| formula | symmetry | theory | remark | result |
|---|---|---|---|---|
| YSc2InN | #123 | GGA-PBEsol | - | c33 229.1 GPa; c44 71.37 GPa; isotropically averaged Drude plasma energy 2.963 eV; basal-plane Drude plasma energy ħω_p 2.922 eV; Drude ħω_p (c-axis component) 3.045 eV; (ρλ)_avg over directions 20.81 10⁻¹⁶ Ω m² |
| LaYCu2O4 | #164 | GGA-PBEsol | - | c33 240.6 GPa; c44 11.37 GPa; polycrystalline Poisson's ratio ν (Hill average) 0.387 |
| LiGaSe2 (LGSe) | #122 | GGA-PBEsol | - | c33 53.07 GPa; c44 26.35 GPa; highest Γ-point phonon frequency of the simulation cell 341.4 1/cm; polycrystalline Poisson's ratio ν (Hill average) 0.307; isotropic aggregate V_P 3.808 km s⁻¹; aggregate shear-wave velocity V_S 2.008 km s⁻¹ |
| KAgTe | P-6m2 | vdW-DF3-opt2 | - | c33 29.10 GPa; c44 9.18 GPa; polycrystalline Poisson's ratio ν (Hill average) 0.275; isotropic aggregate V_P 3.125 km s⁻¹; aggregate shear-wave velocity V_S 1.740 km s⁻¹; Debye temperature from elastic constants 182.1 K |
| Be2Zn3S4Se | #119 | PBE0 | - | c33 124.9 GPa; c44 56.04 GPa; polycrystalline Poisson's ratio ν (Hill average) 0.273; isotropic aggregate V_P 6.006 km s⁻¹; aggregate shear-wave velocity V_S 3.359 km s⁻¹; Debye temperature from elastic constants 423.7 K |
| ZrCrN | #129 | GGA-PBEsol | - | c33 449.1 GPa; c44 62.13 GPa; polycrystalline Poisson's ratio ν (Hill average) 0.305; isotropic aggregate V_P 7.503 km s⁻¹; aggregate shear-wave velocity V_S 3.977 km s⁻¹; Debye temperature from elastic constants 579.7 K |
| CsAgPtF6 | #149 | GGA-PBEsol | - | c33 21.77 GPa; c44 9.23 GPa; polycrystalline Poisson's ratio ν (Hill average) 0.366; isotropic aggregate V_P 2.528 km s⁻¹; aggregate shear-wave velocity V_S 1.161 km s⁻¹; Debye temperature from elastic constants 141.3 K |
| SrVAsO6 | P312 | HSE | - | c33 136.8 GPa; c44 41.43 GPa; polycrystalline Poisson's ratio ν (Hill average) 0.314; isotropic aggregate V_P 6.386 km s⁻¹; aggregate shear-wave velocity V_S 3.327 km s⁻¹; Debye temperature from elastic constants 476.5 K |
| Cs2LiRhCl6 | #164 | optB88-vdW | - | c33 44.09 GPa; c44 6.24 GPa; polycrystalline Poisson's ratio ν (Hill average) 0.279; isotropic aggregate V_P 2.993 km s⁻¹; aggregate shear-wave velocity V_S 1.658 km s⁻¹; Debye temperature from elastic constants 184.2 K |
| YNi2Ga4 | #139 | GGA-PBEsol | - | c33 198.2 GPa; c44 26.44 GPa; polycrystalline Poisson's ratio ν (Hill average) 0.356; isotropic aggregate V_P 4.614 km s⁻¹; aggregate shear-wave velocity V_S 2.182 km s⁻¹; Debye temperature from elastic constants 296.9 K |
| La2Sc2Si2N | #139 | GGA-PBEsol | - | c33 152.9 GPa; c44 33.26 GPa; polycrystalline Poisson's ratio ν (Hill average) 0.247; isotropic aggregate V_P 5.610 km s⁻¹; aggregate shear-wave velocity V_S 3.249 km s⁻¹; Debye temperature from elastic constants 388.3 K |
| MnCrAl | #129 | HSE | - | c33 335.2 GPa; c44 144.2 GPa; polycrystalline Poisson's ratio ν (Hill average) 0.220; isotropic aggregate V_P 7.895 km s⁻¹; aggregate shear-wave velocity V_S 4.732 km s⁻¹; Debye temperature from elastic constants 686.1 K |
| Ta4ZnGeC2 | #187 | GGA-PBEsol | - | c33 284.3 GPa; c44 147.2 GPa; polycrystalline Poisson's ratio ν (Hill average) 0.276; isotropic aggregate V_P 5.150 km s⁻¹; aggregate shear-wave velocity V_S 2.864 km s⁻¹; Debye temperature from elastic constants 394.1 K |
| NbNiGe | #129 | GGA-PBEsol | - | c33 317.8 GPa; c44 80.15 GPa; isotropically averaged Drude plasma energy 3.633 eV; basal-plane Drude plasma energy ħω_p 2.980 eV; Drude ħω_p (c-axis component) 4.673 eV; (ρλ)_avg over directions 11.93 10⁻¹⁶ Ω m² |
| VFe2Rh | #139 | r²SCAN | doubtful | c33 208.8 GPa; c44 67.28 GPa; max. atomic spin moment m_s 2.908 Bohr magnetons |
| Ir3Ga | #140 | GGA-PBEsol | - | c33 441.1 GPa; c44 111.9 GPa; polycrystalline Poisson's ratio ν (Hill average) 0.346; isotropic aggregate V_P 4.858 km s⁻¹; aggregate shear-wave velocity V_S 2.358 km s⁻¹; Debye temperature from elastic constants 326.5 K |
| RbLiZrF6 | #149 | GGA-PBEsol | - | c33 33.17 GPa; c44 11.72 GPa; polycrystalline Poisson's ratio ν (Hill average) 0.303; isotropic aggregate V_P 3.507 km s⁻¹; aggregate shear-wave velocity V_S 1.865 km s⁻¹; Debye temperature from elastic constants 240.4 K |
| ordered Si2.5Ge0.5C2 | #82 | GGA-PBEsol | - | c33 316.8 GPa; c44 180.0 GPa; polycrystalline Poisson's ratio ν (Hill average) 0.185; hardness (Vickers, empirical estimate) 21.25 GPa; isotropic aggregate V_P 10.03 km s⁻¹; aggregate shear-wave velocity V_S 6.238 km s⁻¹ |
| Ta2RuAl3 | #166 | GGA-PBEsol | - | c33 347.8 GPa; c44 117.5 GPa; isotropically averaged Drude plasma energy 4.101 eV; basal-plane Drude plasma energy ħω_p 4.345 eV; Drude ħω_p (c-axis component) 3.564 eV; (ρλ)_avg over directions 11.67 10⁻¹⁶ Ω m² |
| BaRu2GeP | I4mm | HSE | - | c33 74.00 GPa; c44 48.22 GPa; polycrystalline Poisson's ratio ν (Hill average) 0.200; isotropic aggregate V_P 4.558 km s⁻¹; aggregate shear-wave velocity V_S 2.792 km s⁻¹; Debye temperature from elastic constants 336.8 K |
| NiCuIn4 | #123 | HSE | - | c33 126.5 GPa; c44 42.43 GPa; polycrystalline Poisson's ratio ν (Hill average) 0.280; isotropic aggregate V_P 4.010 km s⁻¹; aggregate shear-wave velocity V_S 2.217 km s⁻¹; Debye temperature from elastic constants 269.6 K |
| MgPt6Ga | #123 | GGA-PBEsol | - | c33 315.0 GPa; c44 117.7 GPa; polycrystalline Poisson's ratio ν (Hill average) 0.324; isotropic aggregate V_P 4.457 km s⁻¹; aggregate shear-wave velocity V_S 2.274 km s⁻¹; Debye temperature from elastic constants 308.8 K |
| Na2ZnSiS4 | #82 | GGA-PBEsol | - | c33 31.02 GPa; c44 22.45 GPa; polycrystalline Poisson's ratio ν (Hill average) 0.383; isotropic aggregate V_P 4.357 km s⁻¹; aggregate shear-wave velocity V_S 1.898 km s⁻¹; Debye temperature from elastic constants 228.8 K |
| BaMgAu2Zn2 | P-3m1 | GGA-PBEsol | - | c33 81.67 GPa; c44 15.96 GPa; isotropically averaged Drude plasma energy 5.148 eV; basal-plane Drude plasma energy ħω_p 6.003 eV; (ρλ)_avg over directions 13.97 10⁻¹⁶ Ω m²; in-plane ρλ product 10.76 10⁻¹⁶ Ω m² |